Relaxed structures from a DFT study of the aqueous cleavage of the Si-H bond of SiH-H on an edge of a ten-atom cage cut from silicon and capped with H, as on a (100) face (a cluster model of silicon) by HF2⁻ with NH4⁺; 3 further explicit waters, its parts already together

They can include metastable forms and fragments. Learned potentials proposed many of the starting structures.

The reactants' complex (2 F, 27 H, 1 N, 3 O and 10 Si atoms, singlet), relaxed in B3LYP-D4 in a continuum of water:
43
pbc="F F F"
Si -0.464 -4.527 -1.052
Si -1.161 -4.341 1.183
Si 0.585 -3.438 2.466
Si 1.163 -1.319 1.636
Si 1.86 -1.542 -0.594
Si 0.104 -2.408 -1.89
Si -1.791 -1.029 -1.767
Si -2.461 -0.797 0.47
Si -3.023 -2.917 1.307
Si -0.712 0.088 1.76
H -0.357 1.453 1.288
F 1.716 5.209 0.439
F -0.554 5.099 0.778
N 2.46 2.592 0.393
O 1.91 4.747 -2.282
O 0.734 2.205 -1.775
O -1.611 3.256 -0.898
H -1.559 -5.117 -1.872
H 0.712 -5.438 -1.136
H -1.524 -5.69 1.709
H 1.77 -4.34 2.414
H 0.16 -3.324 3.889
H 2.273 -0.744 2.452
H 2.311 -0.23 -1.129
H 3.016 -2.48 -0.656
H 0.542 -2.535 -3.311
H -2.897 -1.644 -2.554
H -1.498 0.304 -2.361
H -3.648 0.105 0.548
H -4.149 -3.488 0.517
H -3.472 -2.799 2.723
H -1.154 0.197 3.178
H 1.53 3.845 -2.273
H 2.257 2.08 1.257
H 2.266 3.613 0.527
H 1.845 2.255 -0.383
H 0.51 5.161 0.628
H -1.279 3.92 -0.251
H 3.444 2.452 0.143
H 1.87 5.015 -1.34
H -0.172 2.49 -1.487
H 0.611 1.408 -2.311
H -2.165 2.653 -0.38

The products' complex (2 F, 27 H, 1 N, 3 O and 10 Si atoms, singlet), relaxed in B3LYP-D4 in a continuum of water:
43
pbc="F F F"
Si -1.221 0.214 -3.939
Si -0.639 -2.057 -3.807
Si -1.597 -3.002 -1.884
Si -0.85 -1.859 0.027
Si -1.399 0.419 -0.112
Si -0.44 1.353 -2.04
Si 1.897 1.156 -1.928
Si 2.498 -1.11 -1.793
Si 1.695 -2.26 -3.678
Si 1.489 -2.021 0.118
H 3.266 1.711 2.499
F 2.008 -1.148 1.426
F -0.147 2.77 3.371
N 0.502 0.245 3.617
O -2.657 2.114 3.37
O -2.233 -0.571 3.737
O 0.624 3.848 1.126
H -0.626 0.811 -5.166
H -2.701 0.346 -4.033
H -1.133 -2.78 -5.014
H -1.232 -4.442 -1.785
H -3.081 -2.903 -1.952
H -1.437 -2.463 1.258
H -2.879 0.576 -0.147
H -0.882 1.115 1.091
H -0.811 2.795 -2.132
H 2.516 1.761 -3.139
H 2.413 1.882 -0.734
H 3.978 -1.257 -1.687
H 2.327 -1.683 -4.896
H 2.08 -3.696 -3.591
H 1.947 -3.409 0.385
H 2.89 1.824 1.848
H 0.327 1.29 3.504
H -0.428 -0.225 3.662
H 1.022 0.064 4.48
H 1.037 -0.126 2.822
H -3.023 2.338 2.502
H -1.704 2.418 3.34
H -2.493 0.367 3.549
H -2.549 -1.084 2.979
H 0.341 3.42 1.98
H 1.302 3.257 0.768

An intermediate (2 F, 27 H, 1 N, 3 O and 10 Si atoms, singlet), relaxed in B3LYP-D4 in a continuum of water:
43
pbc="F F F"
Si 0.865 -3.852 -1.887
Si 2.05 -2.154 -0.784
Si 1.057 -0.094 -1.299
Si -1.189 -0.003 -0.613
Si -2.321 -1.788 -1.643
Si -1.361 -3.868 -1.144
Si -1.412 -4.107 1.187
Si -0.388 -2.219 2.14
Si 1.869 -2.459 1.534
Si -1.461 -0.005 1.725
H -2.724 -0.518 2.33
F -2.263 1.665 1.637
F 2.268 3.968 -1.294
N -0.407 3.83 -2.093
O -1.179 3.829 0.621
O 1.514 3.876 0.955
O 2.149 1.613 2.287
H 0.913 -3.641 -3.363
H 1.501 -5.173 -1.613
H 3.471 -2.158 -1.244
H 1.111 0.141 -2.772
H 1.834 1.005 -0.661
H -1.753 1.231 -1.242
H -2.312 -1.568 -3.119
H -3.752 -1.788 -1.218
H -2.114 -4.952 -1.844
H -2.844 -4.208 1.602
H -0.778 -5.406 1.565
H -0.402 -2.499 3.62
H 2.465 -3.779 1.902
H 2.719 -1.422 2.193
H -0.433 0.613 2.621
H 1.963 3.908 -0.275
H -0.681 2.977 -2.592
H -0.825 3.827 -1.133
H -0.733 4.649 -2.618
H 0.627 3.865 -1.993
H -1.609 3.023 1.011
H -1.66 4.59 0.978
H 1.775 3.034 1.417
H 0.522 3.863 0.905
H 2.63 0.972 1.739
H 1.297 1.181 2.471
